Simulation summary

Calculations on Hf on In's site in InAlP2 (space group P-4m2) with HSE06 hybrid DFT yield a Hf–P nearest-neighbour bond length for charge +1 of 2.51 Å, a distance of the Hf atom from the lattice site, charge +1 of 0.02 Å, a Hf–P nearest-neighbour bond length for charge 0 of 2.52 Å and a distance of the Hf atom from the lattice site, charge 0 of 0.02 Å.